Within MACE-MPA-0 (machine-learned potential), Pt5Ni4Cu(110) surface in P4/mmm (3.8 Å thick film) is found to have a specific surface energy of 1.88 J m-2.
Mg2RhSi(11-20) surface in P63/mmc (10.4 Å thick film) was studied in PET-OMAD-S (machine-learned potential), where its specific surface energy equals 1.31 J m-2.
Mg5In6Ga(001) surface in Immm (13.5 Å thick film) was studied in hybrid DFT (HSE06) (remark: doubtful: it includes the strain energy of another functional's geometry), where its specific surface energy equals 0.61 J m-2.
BaZnGa(11-20) surface in P63/mmc (6.5 Å thick film) was studied in DFT (PBEsol), where its specific surface energy equals 0.73 J m-2.
Within DFT (r2SCAN), SrO2(100) surface in Cmcm (7.7 Å thick film) is found to have a specific surface energy of 0.44 J m-2.
Within MACE-MPA-0 (machine-learned potential), W2RuIr4Cu(11-20) surface in P3m1 (4.1 Å thick film) is found to have a specific surface energy of 2.70 J m-2.
Within DFT (PBEsol), SrMg4Ag2(001) surface in P42/mnm (9.1 Å thick film) is found to have a specific surface energy of 0.83 J m-2.
Within SevenNet-0 (machine-learned potential), Pd4Ni(001) surface in I4/mmm (9.3 Å thick film) is found to have a specific surface energy of 1.37 J m-2.
YAlN2(010) surface in Pna21 (10.5 Å thick film) was studied in optB88-vdW (remark: doubtful: it includes the strain energy of another functional's geometry), where its specific surface energy equals 1.66 J m-2.
Hf6FeNi(100) surface in I4/mmm (4.5 Å thick film) was studied in DFT (PBEsol), where its specific surface energy equals 1.76 J m-2.
Ba8CuGa2(001) surface in C2/m (15.0 Å thick film) was studied in vdW-DF3-opt2 (remark: doubtful: it includes the strain energy of another functional's geometry), where its specific surface energy equals 0.53 J m-2.
InHBr(001) surface in C2/m (17.9 Å thick film) was studied in HSE03 (remark: doubtful: it includes the strain energy of another functional's geometry), where its specific surface energy equals 0.06 J m-2.
MgInAl(100) surface in P4/nmm (9.3 Å thick film) was studied in DFT-LDA (remark: doubtful: it includes the strain energy of another functional's geometry), where its specific surface energy equals 0.70 J m-2.
ThCu2P2(11-20) surface in P-3m1 (7.9 Å thick film) was studied in HSE12s (remark: doubtful: it includes the strain energy of another functional's geometry), where its specific surface energy equals 1.08 J m-2.
The (101) surface of AgAlSe2 in P42/m (8.6 Å film) was studied in hybrid DFT (HSE06), where its specific surface energy equals 0.32 J m-2.
The (101) surface of Mn2FeB2 in P4/mbm (9.0 Å film) was studied in hybrid DFT (HSE06) (remark: doubtful: it includes the strain energy of another functional's geometry), where its specific surface energy equals 2.73 J m-2.
Within DFT (PBEsol), Pd3Au4(010) surface in Immm (3.9 Å thick film) is found to have a specific surface energy of 1.63 J m-2.
Within hybrid DFT (HSE06), ordered Ge0.5Si0.5C(100) surface in Ama2 (5.3 Å thick film) (remark: doubtful: it includes the strain energy of another functional's geometry) is found to have a specific surface energy of 0.38 J m-2.
Within DFT (PBEsol), AlAs(110) surface (6.0 Å thick film) is found to have a specific surface energy of 0.86 J m-2.
The (10-10) surface of NbTi2C3 in P-3m1 (10.7 Å film) was studied in PET-OMAD-S (machine-learned potential), where its specific surface energy equals 3.95 J m-2.
PbSnSe2(001) surface in Cmmm (15.1 Å thick film) was studied in DFT (r2SCAN), where its specific surface energy equals 0.20 J m-2.
The (110) surface of In2SbSe in P4/mmm (5.9 Å film) was studied in DFT-LDA (remark: doubtful: it includes the strain energy of another functional's geometry), where its specific surface energy equals 0.35 J m-2.
The (100) surface of LaRhSn2 in Cmcm (9.0 Å film) was studied in DFT (PBEsol), where its specific surface energy equals 1.14 J m-2.
Hf2Ir(100) surface in I4/mmm (4.9 Å thick film) was studied in SG4, where its specific surface energy equals 2.78 J m-2.
Within HISS, Pd5Ag2(001) surface in C2/c (10.7 Å thick film) (remark: doubtful: it includes the strain energy of another functional's geometry) is found to have a specific surface energy of 1.40 J m-2.
Within HSE12+SOC, Pb3SnSSe3(010) surface in Cm (6.4 Å thick film) (remark: doubtful: it includes the strain energy of another functional's geometry) is found to have a specific surface energy of 0.34 J m-2.
Within DFT-LDA, the (100) surface of PtAu3In2 in C2/m (12.7 Å film) (remark: doubtful: it includes the strain energy of another functional's geometry) is found to have a specific surface energy of 1.35 J m-2.
BaSn2Te3(010) surface in P-1 (20.9 Å thick film) was studied in hybrid DFT (HSE06) (remark: doubtful: it includes the strain energy of another functional's geometry), where its specific surface energy equals 0.26 J m-2.
Within r2SCAN+D3(BJ)-ATM, the (010) surface of In3Ga2P4Sb in Cm (4.1 Å film) (remark: doubtful: it includes the strain energy of another functional's geometry) is found to have a specific surface energy of 0.65 J m-2.
SrYSb(001) surface in I4/mmm (8.6 Å thick film) was studied in DFT-LDA (remark: doubtful: it includes the strain energy of another functional's geometry), where its specific surface energy equals 0.54 J m-2.
Within DFT (r2SCAN), the (110) surface of Zr5Rh4Cu in P4/mmm (7.0 Å film) is found to have a specific surface energy of 1.56 J m-2.
The (110) surface of Sc2RuCo in P4/mmm (6.6 Å film) was studied in hybrid DFT (HSE06) (remark: doubtful: it includes the strain energy of another functional's geometry), where its specific surface energy equals 2.26 J m-2.